Calculated properties

| compound | case | method | remark | result |
|---|---|---|---|---|
| the aqueous cleavage of the Ge-Si bond of Ge(OSiH3)(SiH3)2-SiH3 (a cluster model of SiGe under its native oxide) by HF | 3 further explicit waters, etchant at 1 mol/L, direct path with no adduct | ωB97M-V/C-PCM//B3LYP-D4 | this method missed its lab check | ΔG of the reactant complex vs. separated reactants (25 °C) 34.2 kJ/mol; Gibbs energy of activation Δ‡G with respect to the separate reactants (Ge-F forms as Ge-Si breaks, transfer of 3 H, T = 25 °C) 164.9 kJ/mol; Gibbs free energy change from the separated reactants to the product complex at 25 °C -2.6 kJ/mol |
| F⁻-induced Si–Si bond scission in the silicon model cluster Si(SiH3)2(OH)–SiH3 in water | 2 extra explicit H2O, [etchant] = 1 M, associative pathway | r²SCAN-D4/SMD//B3LYP-D4 | this method missed its lab check | ΔG of the reactant complex vs. separated reactants (25 °C) -5.4 kJ/mol; Gibbs energy of activation Δ‡G for TS1 measured from the isolated reactants (formation of the Si-F bond, 25 °C) 32.7 kJ/mol; Gibbs free energy of the first intermediate (adduct) relative to the separated reactants at 25 °C 22.3 kJ/mol; Gibbs free energy ΔG at 25 °C of the second transition state, in which the Si–Si bond breaks, referenced to infinitely separated reactants 48.0 kJ/mol; G_rel of intermediate 2 after bond scission and attachment of a new group to the center (25 °C, reference: separated reactants) 38.3 kJ/mol; Gibbs free energy change from the separated reactants to the product complex at 25 °C -63.5 kJ/mol |
| the aqueous cleavage of the Si-Br bond of Si(SiH3)3-Br (a cluster model of silicon after a halogen's etch) by water (helped by F⁻) | 3 further explicit waters, etchant at 1 mol/L, associative path | LC-ωPBE-D3(BJ)/SMD//B3LYP-D4 | this method missed its lab check | ΔG of the reactant complex vs. separated reactants (25 °C) 31.0 kJ/mol; ΔG of the adduct intermediate with respect to the separate reactants at 25 °C 14.4 kJ/mol; Gibbs free energy change from the separated reactants to the product complex at 25 °C -20.3 kJ/mol |
| aqueous reaction Si(CH3)3-OSi(CH3)3 + OH⁻ (Si–O bond scission) | 3 extra explicit H2O, [etchant] = 1 M, associative pathway | PBE0-D3(BJ)/SMD//B3LYP-D4 | this method missed its lab check | ΔG of the reactant complex vs. separated reactants (25 °C) 33.2 kJ/mol; Gibbs energy of activation Δ‡G for TS1 measured from the isolated reactants (formation of the Si-O bond, 25 °C) 90.0 kJ/mol; ΔG of the adduct intermediate with respect to the separate reactants at 25 °C 86.5 kJ/mol; ΔG_TS2 relative to the free reactants (Si-O breaking, T = 25 °C) 95.9 kJ/mol; Gibbs free energy change from the separated reactants to the product complex at 25 °C 19.7 kJ/mol |
| aqueous oxidation of the Si-Si bond of SiH2(OH)-Si(SiH3)2GeH3 (a cluster model of SiGe) by HO2⁻ | 3 extra explicit H2O, [etchant] = 1 M, multistep oxidation pathway | ωB97M-V/C-PCM//B3LYP-D4 | this method missed its lab check | ΔG of the reactant complex vs. separated reactants (25 °C) -13.0 kJ/mol; Gibbs energy of activation Δ‡G for TS1 measured from the isolated reactants (formation of the Si-O bond, 25 °C) 11.4 kJ/mol; ΔG of the adduct intermediate with respect to the separate reactants at 25 °C -6.8 kJ/mol; ΔG(25 °C) for separated reactants → TS2 (Si–Si and O–O cleavage with Si–O formation and H transfer) -4.6 kJ/mol; Gibbs free energy change from the separated reactants to the product complex at 25 °C -516.3 kJ/mol |
| reaction in which H2O2 in water oxidizes the gallium–arsenic bond of the GaAs model cluster Ga(OH)2(H2O)-AsH2 | 3 extra explicit H2O, [etchant] = 1 M, multistep oxidation pathway | ωB97M-V/C-PCM//B3LYP-D4 | this method missed its lab check; includes the metal's uptake of water; the metal may hold too few waters | ΔG of the reactant complex vs. separated reactants (25 °C) -11.7 kJ/mol; Gibbs energy of the first intermediate relative to the separated reactants (with the bond whole and no new group other than water on the metal after the oxidant has split, 25 °C) -226.5 kJ/mol; free energy of the second transition state (2 hydrogen transfers) with respect to the isolated reactants at 25 °C -224.3 kJ/mol; Gibbs energy of the second intermediate relative to the separated reactants (with the bond whole and no new group other than water on the metal after the oxidant has split, 25 °C) -245.6 kJ/mol; Gibbs energy of the third transition state relative to the separated reactants (Ga-O forms and Ga-As breaks, 25 °C) -231.5 kJ/mol; Gibbs free energy change from the separated reactants to the product complex at 25 °C -310.3 kJ/mol |
| H3PO4-assisted hydrolysis of the Si–O bond in the silicon oxynitride cluster model SiF3-OSi(NH2)3 in aqueous solution | 3 extra explicit H2O, [etchant] = 1 M, associative pathway | PBE0-D3(BJ)/SMD//B3LYP-D4 | this method missed its lab check | ΔG of the reactant complex vs. separated reactants (25 °C) -0.3 kJ/mol; Gibbs free energy of the first intermediate (adduct) relative to the separated reactants at 25 °C -18.2 kJ/mol; ΔG of TS2 vs. separated reactants (Si–O formation, 25 °C) 1.2 kJ/mol; second-intermediate free energy referenced to the free reactants (adduct, 25 °C) -23.7 kJ/mol; Int3 adduct free energy vs. free reactants (25 °C) -23.7 kJ/mol; relative Gibbs energy of intermediate 4 (adduct, 25 °C, separated reactants taken as zero) 0.7 kJ/mol |
| attack of H3PO4(aq) that breaks the Si–N bond of Si(NH2)F2-NH2 (a cluster representing silicon nitride) | 3 extra explicit H2O, [etchant] = 1 M, associative pathway | r²SCAN-D4/SMD//B3LYP-D4 | this method missed its lab check | ΔG of the reactant complex vs. separated reactants (25 °C) 11.1 kJ/mol; Gibbs free energy difference ΔG at 25 °C of transition state 1 (Si-O formation accompanied by H transfer) with respect to the sum of the isolated reactants 12.5 kJ/mol; Gibbs free energy of the first intermediate (adduct) relative to the separated reactants at 25 °C 12.5 kJ/mol; second-intermediate free energy referenced to the free reactants (adduct, 25 °C) -40.3 kJ/mol; Int3 adduct free energy vs. free reactants (25 °C) -43.0 kJ/mol; G(TS3, H transfer) − G(isolated reactants) at 25 °C -33.6 kJ/mol |
| breaking of the Ge-O bond in a cluster model of GeO2, GeCl(OH)2-OGeH3, by HF with H3O⁺ participation in the aqueous phase | 3 additional explicit water molecules, 1 M preassociated etchant, associative pathway | PBE0-D3(BJ)/SMD//B3LYP-D4 | this method missed its lab check | ΔG of the reactant complex vs. separated reactants (25 °C) 19.9 kJ/mol; Gibbs free energy difference ΔG at 25 °C of transition state 1 (Ge-F formation accompanied by H transfer) with respect to the sum of the isolated reactants 41.3 kJ/mol; Gibbs free energy of the first intermediate (adduct) relative to the separated reactants at 25 °C 25.3 kJ/mol; second-intermediate free energy referenced to the free reactants (adduct, 25 °C) 7.3 kJ/mol; Gibbs free energy of TS3 (Ge-O bond cleavage) relative to the separated reactants at 25 °C 29.1 kJ/mol; Gibbs free energy change from the separated reactants to the product complex at 25 °C 12.8 kJ/mol |
| reaction of Ge(OH)3-NH2 (a model cluster for the oxidized germanium nitride surface) with H2O2 in water that breaks the Ge–N bond without O–O cleavage | 3 extra explicit H2O, [etchant] = 1 M, associative pathway | ωB97M-V/SMD//B3LYP-D4 | this method missed its lab check | ΔG of the reactant complex vs. separated reactants (25 °C) 13.8 kJ/mol; Gibbs energy change at 25 °C on going from the separated reactants to transition state 1 (Ge-O formation accompanied by 2 H transfers) 51.9 kJ/mol; Gibbs free energy of the first intermediate (adduct) relative to the separated reactants at 25 °C -12.4 kJ/mol; ΔG of TS2 vs. separated reactants (Ge–O formation, 25 °C) 25.3 kJ/mol; second-intermediate free energy referenced to the free reactants (adduct, 25 °C) 14.9 kJ/mol; G_rel of the 3rd TS (3 H transfers, T = 25 °C, separated reactants as reference) 37.2 kJ/mol |
| NH3-promoted aqueous-phase hydrolysis of the Ga-P linkage in the Ga(OH)2(H2O)-PH2 cluster representing GaP | hydrolysis reaction, 3 additional explicit waters, etchant concentration 1 mol/L | PBE0-D3(BJ)/SMD//B3LYP-D4 | this method missed its lab check; includes the metal's uptake of water; the metal may hold too few waters | ΔG of the reactant complex vs. separated reactants (25 °C) -32.5 kJ/mol; TS1 Gibbs energy minus the sum of the isolated reactant Gibbs energies (H transfer, T = 25 °C) 41.6 kJ/mol; free energy ΔG of the uncleaved intermediate (no group other than water added to the metal) measured from the separate reactants at 25 °C 8.4 kJ/mol; Gibbs free energy change from the separated reactants to the product complex at 25 °C -24.6 kJ/mol |
| attack by H2O2, with retention of its O–O bond, that ruptures the Ge–O bond of a Ge(OGeH3)(OH)2-OGeH3 cluster representing GeO2 in aqueous medium | 3 extra explicit H2O, [etchant] = 1 M, associative pathway | r²SCAN-D4/SMD//B3LYP-D4 | this method missed its lab check | ΔG of the reactant complex vs. separated reactants (25 °C) 8.9 kJ/mol; Gibbs energy change at 25 °C on going from the separated reactants to transition state 1 (Ge-O formation accompanied by 3 H transfers) 52.7 kJ/mol; Gibbs free energy of the first intermediate (adduct) relative to the separated reactants at 25 °C 28.0 kJ/mol; second-intermediate free energy referenced to the free reactants (adduct, 25 °C) 27.9 kJ/mol; ΔG_TS2 relative to the free reactants (Ge-O breaking, T = 25 °C) 41.1 kJ/mol; Gibbs free energy change from the separated reactants to the product complex at 25 °C 33.1 kJ/mol |
| aqueous cleavage of the Si-O bond of Si(OH)2-O in the ring Si(OH)2O(SiH2O) (a cluster model of strained SiO2) by water (helped by H3PO4) | 3 extra explicit H2O, [etchant] = 1 M, associative pathway | ωB97M-V/C-PCM//B3LYP-D4 | this method missed its lab check | ΔG of the reactant complex vs. separated reactants (25 °C) 22.5 kJ/mol; Gibbs energy of activation Δ‡G for TS1 measured from the isolated reactants (formation of the Si-O bond, 25 °C) 29.5 kJ/mol; ΔG of the adduct intermediate with respect to the separate reactants at 25 °C 28.9 kJ/mol; Gibbs free energy change from the separated reactants to the product complex at 25 °C -86.1 kJ/mol |
| the aqueous cleavage of the Si-O bond of SiH2(OSiH3)-OSiH3 (a cluster model of hydrogen silsesquioxane) by acid hydrolysis with H3O⁺ | 3 further explicit waters, etchant at 1 mol/L, associative path | DLPNO-CCSD(T)/CBS//B3LYP-D4 plus ωB97M-V/SMD solvation | this method missed its lab check; probably too high, as the hydronium must stay beside the bond | ΔG of the reactant complex vs. separated reactants (25 °C) 43.9 kJ/mol; Gibbs free energy difference ΔG at 25 °C of transition state 1 (Si-O formation accompanied by H transfer) with respect to the sum of the isolated reactants 87.4 kJ/mol; ΔG of the adduct intermediate with respect to the separate reactants at 25 °C 72.6 kJ/mol; ΔG(TS2, Si–O cleavage + H transfer) vs. separated reactants at 25 °C 89.0 kJ/mol; Gibbs free energy change from the separated reactants to the product complex at 25 °C 58.9 kJ/mol |
| ethylenediamine-assisted hydrolysis of the Si–N bond in the silicon nitride cluster model Si(NH2)2(OH)-NHSiH3 in aqueous solution | 3 extra explicit H2O, [etchant] = 1 M, associative pathway | r²SCAN-D4/SMD//B3LYP-D4 | this method missed its lab check | ΔG of the reactant complex vs. separated reactants (25 °C) 6.4 kJ/mol; Gibbs free energy difference ΔG at 25 °C of transition state 1 (Si-O formation accompanied by H transfer) with respect to the sum of the isolated reactants 44.7 kJ/mol; Gibbs free energy of the first intermediate (adduct) relative to the separated reactants at 25 °C 35.9 kJ/mol; ΔG of TS2 vs. separated reactants (H transfer, 25 °C) 47.5 kJ/mol; second-intermediate free energy referenced to the free reactants (adduct, 25 °C) -4.4 kJ/mol; G_rel of the 3rd TS (2 H transfers, T = 25 °C, separated reactants as reference) 36.6 kJ/mol |
| Si–Cl bond cleavage in SiCl2(OH)-Cl by OH⁻ in aqueous solution | 3 extra explicit H2O, [etchant] = 1 M, associative pathway | PBE0-D3(BJ)/SMD//B3LYP-D4 | this method missed its lab check | ΔG of the reactant complex vs. separated reactants (25 °C) -51.6 kJ/mol; Gibbs energy of activation Δ‡G for TS1 measured from the isolated reactants (formation of the Si-O bond, 25 °C) 13.4 kJ/mol; ΔG of the adduct intermediate with respect to the separate reactants at 25 °C 10.9 kJ/mol; relative Gibbs energy of TS2 at 25 °C (Si-Cl cleavage and 3 H transfers, separated reactants set to zero) 20.8 kJ/mol; Gibbs free energy change from the separated reactants to the product complex at 25 °C -132.2 kJ/mol |
| the aqueous cleavage of the Si-C bond of Si(OH)3-CH(SiH3)2 (a cluster model of SiC or SiCO) by HF | 3 further explicit waters, etchant at 1 mol/L, associative path | r²SCAN-D4/SMD//B3LYP-D4 | this method missed its lab check | ΔG of the reactant complex vs. separated reactants (25 °C) 11.3 kJ/mol; Gibbs energy of activation Δ‡G for TS1 measured from the isolated reactants (formation of the Si-F bond, 25 °C) 53.4 kJ/mol; ΔG of the adduct intermediate with respect to the separate reactants at 25 °C 45.9 kJ/mol; Gibbs energy at 25 °C of the second activated complex (Si–C bond scission and 2 hydrogen transfers) taking the separated reactants as zero 121.8 kJ/mol; Gibbs free energy change from the separated reactants to the product complex at 25 °C -82.7 kJ/mol |
| Zr-O bond breaking by H3PO4(aq) in ZrO2 modeled as a Zr(OH)3-OZr(OH)3 cluster | explicit solvation by 3 further H2O, 1 mol dm⁻³ etchant, mechanism in which the metal first coordinates the new ligand | PBE0-D3(BJ)/SMD//B3LYP-D4 | this method missed its lab check; includes the metal's uptake of water; the metal may hold too few waters; forms with a further bridge, which can be much lower, were left out | ΔG of the reactant complex vs. separated reactants (25 °C) -72.5 kJ/mol; Gibbs energy of activation Δ‡G for TS1 measured from the isolated reactants (formation of the Zr-O bond, 25 °C) -63.5 kJ/mol; G_rel of the 1st intermediate (intact bond, new metal-bound group other than H2O, T = 25 °C, referenced to separated reactants) -99.0 kJ/mol; ΔG of TS2 vs. separated reactants (Zr–O formation, 25 °C) -69.8 kJ/mol; G(INT2) − G(separated reactants) at 25 °C (bond intact, new non-aqua ligand on the metal) -103.5 kJ/mol; G_rel of the 3rd TS (2 H transfers, T = 25 °C, separated reactants as reference) -62.4 kJ/mol |
| Si-Cl scission by OH⁻ (aq., SiH2(SiH3)-Cl cluster for post-halogen-etch Si) | reactants plus 3 explicit H2O, etchant conc. 1 M, direct non-adduct route | ωB97M-V/C-PCM//B3LYP-D4 | this method missed its lab check | ΔG of the reactant complex vs. separated reactants (25 °C) 33.6 kJ/mol; Gibbs free energy change from the separated reactants to the product complex at 25 °C -97.2 kJ/mol |
| the aqueous cleavage of the Si-N bond of Si(NH2)2(OH)-N(SiH3)2 (a cluster model of silicon nitride) by H3PO4 | 3 further explicit waters, etchant at 1 mol/L, associative path | ωB97M-V/SMD//B3LYP-D4 | this method missed its lab check | ΔG of the reactant complex vs. separated reactants (25 °C) -0.6 kJ/mol; Gibbs energy of activation Δ‡G for TS1 measured from the isolated reactants (formation of the Si-O bond, 25 °C) 2.2 kJ/mol; Gibbs free energy of the first intermediate (adduct) relative to the separated reactants at 25 °C -22.1 kJ/mol; ΔG of TS2 vs. separated reactants (H transfer, 25 °C) 9.9 kJ/mol; second-intermediate free energy referenced to the free reactants (adduct, 25 °C) -12.6 kJ/mol; Gibbs free energy of TS3 (Si-N bond cleavage) relative to the separated reactants at 25 °C -7.1 kJ/mol |
| hydrolytic cleavage of the Si–H bond in Si(OH)3-H in liquid water | associative pathway in pure water, 3 extra explicit H2O | PBE0-D3(BJ)/SMD//B3LYP-D4 | this method missed its lab check | ΔG of the reactant complex vs. separated reactants (25 °C) 6.3 kJ/mol; Gibbs energy change at 25 °C on going from the separated reactants to transition state 1 (Si-O formation accompanied by 2 H transfers) 81.2 kJ/mol; ΔG of the adduct intermediate with respect to the separate reactants at 25 °C 81.5 kJ/mol; relative Gibbs energy of TS2 (Si-H cleavage and H transfer, 25 °C, separated reactants = 0) 94.7 kJ/mol; Gibbs free energy change from the separated reactants to the product complex at 25 °C -67.3 kJ/mol |
| Si-O bond breaking by H3PO4(aq) in SiO2 modeled as a SiF3-OSiH3 cluster | 3 extra explicit H2O, [etchant] = 1 M, associative pathway | PBE0-D3(BJ)/SMD//B3LYP-D4 | this method missed its lab check | ΔG of the reactant complex vs. separated reactants (25 °C) 27.6 kJ/mol; Gibbs free energy of the first intermediate (adduct) relative to the separated reactants at 25 °C 16.1 kJ/mol; ΔG of TS2 vs. separated reactants (Si–O formation, 25 °C) 28.9 kJ/mol; second-intermediate free energy referenced to the free reactants (adduct, 25 °C) 19.2 kJ/mol; Int3 adduct free energy vs. free reactants (25 °C) 25.6 kJ/mol; free energy of the fourth transition state (Si–O bond breaking with hydrogen transfer) with respect to the isolated reactants at 25 °C 52.0 kJ/mol |
| the aqueous cleavage of the Si-H bond of Si(OSiH3)2(SiH3)-H (a cluster model of silicon's native oxide) by OH⁻ | 3 further explicit waters, etchant at 1 mol/L, associative path | ωB97M-V/C-PCM//B3LYP-D4 | this method missed its lab check | ΔG of the reactant complex vs. separated reactants (25 °C) 42.7 kJ/mol; Gibbs free energy difference ΔG at 25 °C of transition state 1 (Si-O formation accompanied by H transfer) with respect to the sum of the isolated reactants 36.4 kJ/mol; ΔG of the adduct intermediate with respect to the separate reactants at 25 °C -2.9 kJ/mol; G_rel of TS2 (Si-H scission, 2 H transfers, T = 25 °C, isolated reactants as zero) 23.4 kJ/mol; Gibbs free energy change from the separated reactants to the product complex at 25 °C -111.4 kJ/mol |
| Ti-O bond breaking by H3PO4(aq) in TiO2 modeled as a Ti(OH)2F-OTi(OH)3 cluster | explicit solvation by 3 further H2O, 1 mol dm⁻³ etchant, mechanism in which the metal first coordinates the new ligand | LC-ωPBE-D3(BJ)/SMD//B3LYP-D4 | this method missed its lab check; includes the metal's uptake of water; the metal may hold too few waters; forms with a further bridge, which can be much lower, were left out | ΔG of the reactant complex vs. separated reactants (25 °C) 4.8 kJ/mol; Gibbs energy of activation Δ‡G for TS1 measured from the isolated reactants (formation of the Ti-O bond, 25 °C) 7.3 kJ/mol; G_rel of the 1st intermediate (intact bond, new metal-bound group other than H2O, T = 25 °C, referenced to separated reactants) -27.0 kJ/mol; ΔG of TS2 vs. separated reactants (H transfer, 25 °C) -6.7 kJ/mol; G(INT2) − G(separated reactants) at 25 °C (bond intact, new non-aqua ligand on the metal) -19.4 kJ/mol; Gibbs free energy change from the separated reactants to the product complex at 25 °C 4.9 kJ/mol |